vdW-DF2 run on PtPd3Ni2Si3 (Amm2) finished: density of states within about 0.2 eV of the Fermi energy = 0.239 states/eV per atom
rVV10 run on C3Br5AuClN (P21/m) (remark: doubtful: the cell's symmetry or starting geometry may have kept it from a lower structure) finished: electron effective mass = 1.14 mₑ
r²SCAN run on KScC₂O₆ (R3̄) finished: ΔHf = -2.3 eV per atom
B3LYP run on ordered In₀.₅AlGa₀.₅AsBi (Cm) finished: calculated energy band gap = 0.4 eV
PBE0 run on dreyerite (BVO), +1.2% (001) biaxial strain finished: calculated energy band gap = 4.6 eV
r²SCAN run on TiAl3Cu12 (Fmm2), -0.5% uniaxial strain along [100] finished: density of states within about 0.4 eV of the Fermi energy = 0.292 states/eV per atom, elastic strain energy = 0.259 meV per atom, axial stress under uniaxial loading (tensile positive) = -1.204 GPa
PET-MAD-S 1.6 (machine-learned potential) run on hexagonal Pd₂Ge finished: bulk modulus B0 = 156 GPa
r²SCAN run on Ba₄PtLi (C2/m) finished: density of states within about 0.2 eV of the Fermi energy = 0.856 states/eV per atom
GGA-PBEsol run on Zr₂NiSbP (P6₃/mmc), +1.2% (0001) biaxial strain finished: V/N = 18 Å³ per atom
GGA-PBEsol run on SrZn₇O₈ (P3m1), in the CaZn₇O₈ lattice finished: electron effective mass = 0.17 mₑ
r²SCAN run on Sr₂FePtO₆ (R3̄) finished: magnetic moment = 0.6 μB per atom
r²SCAN run on V₄PbSiN₂ (P2/m) finished: lowest Γ-point phonon frequency excluding acoustic modes (imaginary reported as negative) = 62.36 cm-1
PBEsol+DMFT run on TiAlO3 (Pnma), +4.5% biaxial strain in the (001) plane, other dimensions held finished: highest long-lived on-site d-electron moment in the paramagnetic (PM) phase = 0.975 Bohr magnetons, largest instantaneous d-shell magnetic moment = 1.317 Bohr magnetons
HSE run on HfZr₇C₄N (R3m) finished: calculated energy band gap = 0.0 eV
HSE run on Cs₂HAuCl₆ (I4/mmm) finished: V/N = 30 Å³ per atom
r²SCAN run on Au₈Ba₂Bi₃P (Pm) finished: calculated energy band gap = 0.0 eV
PET-MAD-S 1.6 (machine-learned potential) run on Y₄SnN₅ (I4/m) finished: V/N = 15 Å³ per atom
LDA run on CeIr₃B (Pm3̄m), -2.4% (001) biaxial strain finished: magnetic moment = 0.0 μB per atom
r²SCAN run on mercuric selenide (P3₂21), +2.4% uniaxial deformation along [11̄00], cell otherwise fixed finished: elastic strain energy = 1.131 meV per atom, axial stress under uniaxial loading (tensile positive) = 0.571 GPa
r2SCAN+D3(BJ) run on Ti2Sn3S5Se5 (Cm) finished: electron effective mass = 0.99 mₑ
HSE run on double perovskite Ba₂ScNbO₆ (Fm3̄m) finished: calculated minimum direct band gap = 4.277 eV
GGA-PBEsol run on LiSr2AgP2 (Pmmn) finished: relative energy vs. P6̄m2 ordering = -0.438 meV per atom
MACE-MPA-0 (machine-learned potential) run on CdSiP2 (I-42d) finished: V/N = 22 Å³ per atom
LDA run on CoMnS₃ (P2₁/m) finished: density of states within about 0.2 eV of the Fermi energy = 0.501 states/eV per atom, spin polarisation in the vicinity of the Fermi level = -12.09 %, max. atomic spin moment ms = 2.079 Bohr magnetons